Simulation summary

Calculations on a free pair of neutral scandium and bismuth atoms (minimum-energy electronic state among those found) with scalar-relativistic r2SCAN yield an energy gap between the two lowest electronic configurations found at 0.45 Å of 0.77 eV, an energy gap between the two lowest electronic configurations found at 0.5 Å of 0.36 eV, an energy gap between the two lowest electronic configurations found at 0.8 Å of 0.10 eV, an energy gap between the two lowest electronic configurations found at 0.9 Å of 0.65 eV, an energy gap between the two lowest electronic configurations found at 1 Å of 0.92 eV and an energy gap between the two lowest electronic configurations found at 1.1 Å of 0.88 eV.
Calculations on an isolated pair of neutral Si and K atoms (lowest electronic state found) with scalar-relativistic r2SCAN yield an energy gap between the two lowest electronic configurations found at 0.15 Å of 0.42 eV, an energy gap between the two lowest electronic configurations found at 0.2 Å of 0.54 eV, an energy gap between the two lowest electronic configurations found at 0.25 Å of 0.44 eV, an energy gap between the two lowest electronic configurations found at 0.3 Å of 0.31 eV, an energy gap between the two lowest electronic configurations found at 0.4 Å of 0.17 eV and an energy gap between the two lowest electronic configurations found at 0.7 Å of 0.61 eV.
With scalar-relativistic r2SCAN, we obtain for a free pair of neutral fluorine and manganese atoms (minimum-energy electronic state among those found) an energy gap between the two lowest electronic configurations found at 1.3 Å of 0.51 eV, an energy gap between the two lowest electronic configurations found at 1.4 Å of 0.27 eV and an energy gap between the two lowest electronic configurations found at 1.5 Å of 0.17 eV.
With scalar-relativistic r2SCAN, we obtain for a free pair of neutral strontium and molybdenum atoms (minimum-energy electronic state among those found) (remark: the basis may hold a barely bound electron too tightly) an energy gap between the two lowest electronic configurations found at 0.35 Å of 0.71 eV.
With scalar-relativistic r2SCAN, we obtain for a free pair of neutral selenium and osmium atoms (minimum-energy electronic state among those found) an energy gap between the two lowest electronic configurations found at 0.45 Å of 0.79 eV, an energy gap between the two lowest electronic configurations found at 0.6 Å of 0.94 eV, an energy gap between the two lowest electronic configurations found at 0.7 Å of 0.91 eV, an energy gap between the two lowest electronic configurations found at 0.8 Å of 0.87 eV, an energy gap between the two lowest electronic configurations found at 0.9 Å of 0.84 eV and an energy gap between the two lowest electronic configurations found at 1 Å of 0.58 eV.
Calculations on a free pair of neutral silver and iridium atoms (minimum-energy electronic state among those found) with scalar-relativistic r2SCAN yield an energy gap between the two lowest electronic configurations found at 0.45 Å of 0.06 eV, an energy gap between the two lowest electronic configurations found at 0.5 Å of 0.28 eV, an energy gap between the two lowest electronic configurations found at 0.6 Å of 0.99 eV, an energy gap between the two lowest electronic configurations found at 0.7 Å of 0.22 eV, an energy gap between the two lowest electronic configurations found at 0.8 Å of 0.33 eV and an energy gap between the two lowest electronic configurations found at 0.9 Å of 0.04 eV.
Calculations on an isolated pair of neutral Y and Au atoms (lowest electronic state found) with scalar-relativistic r2SCAN yield an energy gap between the two lowest electronic configurations found at 1.1 Å of 0.98 eV, an energy gap between the two lowest electronic configurations found at 1.2 Å of 0.76 eV, an energy gap between the two lowest electronic configurations found at 1.3 Å of 0.48 eV, an energy gap between the two lowest electronic configurations found at 1.4 Å of 0.18 eV, an energy gap between the two lowest electronic configurations found at 1.5 Å of 0.10 eV and an energy gap between the two lowest electronic configurations found at 1.6 Å of 0.36 eV.
With scalar-relativistic r2SCAN, we obtain for a free pair of neutral zirconium and niobium atoms (minimum-energy electronic state among those found) an energy gap between the two lowest electronic configurations found at 1.8 Å of 0.48 eV and an energy gap between the two lowest electronic configurations found at 2 Å of 0.42 eV.